Q: What does PBEsol give for Mn13Co2 [C2/m] (at 7.5 GPa) (remark: doubtful)?
A: The total magnetic moment per atom is 0.1 Bohr magnetons per atom.

Task: estimate the r2SCAN result for FeBi3O7 [C222_1] (remark: not the ground state).
Answer: total magnetic moment per atom 0.3 Bohr magnetons per atom

Q: What does revTPSS give for Sc2MnAgC [P4/mmm] (strained +1.5% in shear between [001] and [110])?
A: The total magnetic moment per atom is 0.0 Bohr magnetons per atom.

Task: estimate the LDA result for MnFeGe2 [P4/mmm] (-2.25% biaxial strain in the (100) plane).
Answer: total magnetic moment per atom 0.1 Bohr magnetons per atom

Q: What does rSCAN give for Li2MnAlO4 [Pmn21]?
A: The total magnetic moment per atom is 0.5 Bohr magnetons per atom.

Q: What does HSE06 give for ScNiO3 [Pnma]?
A: The total magnetic moment per atom is 0.2 Bohr magnetons per atom.

Q: What does LDA give for RuCo3Pt2Ni2 [P-4m2] (at 4 GPa)?
A: The total magnetic moment per atom is 0.6 Bohr magnetons per atom.

Task: estimate the PBEsol+SOC result for UCuGa [P63/mmc].
Answer: total magnetic moment per atom 0.7 Bohr magnetons per atom

Q: What does PBEsol give for VPd5As [P4/mmm]?
A: The total magnetic moment per atom is 0.3 Bohr magnetons per atom.

Task: estimate the PBEsol result for PtNi3Cu2 [P-3m1].
Answer: total magnetic moment per atom 0.3 Bohr magnetons per atom

Q: What does rVV10+SOC give for MgMnSTe [P4/mmm] (remark: not the ground state)?
A: The total magnetic moment per atom is 1.1 Bohr magnetons per atom.

Task: estimate the LDA+U result for KMnVF6 [P312] (ε_biax = -3% in the (0001) plane, all other strains zero).
Answer: total magnetic moment per atom 0.8 Bohr magnetons per atom

Task: estimate the mTASK result for Cs2FeBrF6 [I4/mmm] (AFM, alternating (110) planes).
Answer: total magnetic moment per atom 0.0 Bohr magnetons per atom

Task: estimate the HSEsol result for TaVO4 [Pmc2_1].
Answer: total magnetic moment per atom 0.3 Bohr magnetons per atom

Q: What does SCAN+rVV10 give for SrCoNiP2 [C2]?
A: The total magnetic moment per atom is 0.2 Bohr magnetons per atom.

Q: What does HSE06 give for CrPd5Te [P4/mmm] (at 16 GPa)?
A: The total magnetic moment per atom is 0.0 Bohr magnetons per atom.

Task: estimate the r2SCAN+rVV10 result for MnCoZn2 [I4/mmm] (at 3 GPa).
Answer: total magnetic moment per atom 1.2 Bohr magnetons per atom

Task: estimate the PBEsol result for PbCrF4 [C2/m].
Answer: total magnetic moment per atom 0.7 Bohr magnetons per atom

Task: estimate the HISS result for cubic Laves phase ScCo2.
Answer: total magnetic moment per atom 0.7 Bohr magnetons per atom

Task: estimate the r2SCAN result for ZrV3O8 [Cm].
Answer: total magnetic moment per atom 0.2 Bohr magnetons per atom

Q: What does v2-sregTM give for YFe2Sn2 [I4/mmm] (in the YPd2Sn2 lattice)?
A: The total magnetic moment per atom is 1.0 Bohr magnetons per atom.

When unstrained CoFe (Pm-3m) is measured, the saturation moment per atom is 2.5 μB (0 K).
Task: estimate the PBEsol result for CoFe [Cmme] (strained +3.38% in shear between [010] and [100]).
Answer: total magnetic moment per atom 2.1 Bohr magnetons per atom

Q: What does PBEsol give for cubic BaVO3 (ε = +3% along [111], all other strain components zero) (remark: doubtful)?
A: The total magnetic moment per atom is 0.1 Bohr magnetons per atom.

Task: estimate the r2SCAN+D3(BJ) result for NdOI [P4/nmm] (on the lattice of NdOAt) (remark: doubtful: the cell isn't fully relaxed).
Answer: total magnetic moment per atom 1.0 Bohr magnetons per atom

Task: estimate the TASK result for RbCrTe2 [C2/c].
Answer: total magnetic moment per atom 0.0 Bohr magnetons per atom

Task: estimate the BEEF-vdW result for C12H14MnN4O14 [P-1].
Answer: total magnetic moment per atom 0.1 Bohr magnetons per atom

Q: What does r2SCAN give for Nb3NiO8 [Cm] (in the V3NiO8 lattice) (remark: doubtful: a control may not isolate what it is meant to, or may not be quite as described)?
A: The total magnetic moment per atom is 0.1 Bohr magnetons per atom.

Task: estimate the LDA result for L12 VPd3 (noncollinear tetrahedral spin configuration).
Answer: total magnetic moment per atom 0.0 Bohr magnetons per atom

Q: What does HSE06 give for CrTaN2 [Cm]?
A: The total magnetic moment per atom is 0.0 Bohr magnetons per atom.

Task: estimate the PBEsol result for CoCu2Al3 [P4/mmm].
Answer: total magnetic moment per atom 0.1 Bohr magnetons per atom

Task: estimate the HSE06 result for Fe3Mn2Pt4Cu3 [P2/m].
Answer: total magnetic moment per atom 1.0 Bohr magnetons per atom

Q: What does LDA give for Fe3As [Pm-3n]?
A: The total magnetic moment per atom is 1.7 Bohr magnetons per atom.